Simulation summary

CdZnF4 in Cmmm, No. 65, -1% uniaxial strain along [100] by HSE06@PBE → calculated band gap 5.30 eV